First-principles data

According to Boltzmann transport at a constant relaxation time (r2SCAN's bands fitted to HSE06's, without spin-orbit coupling), NaScS2 (R-3m) (temperature: 300, bands: hse06, doping: 18) has a Seebeck coefficient with 10¹⁸ holes per cm³ at 300 K from the bands alone of 560 μV/K, a conductivity mass with 10¹⁸ holes per cm³ at 300 K of 0.72 mₑ, a complexity factor with 10¹⁸ holes per cm³ at 300 K of 3.6, a peak power factor with holes at 300 K for 10 fs of 13.4 μW/(cm K²), a peak power factor with holes at 300 K for 10 fs along the best axis of 19.8 μW/(cm K²) and a ratio of the best axis's peak power factor with holes at 300 K to the worst axis's at that doping of 35.5.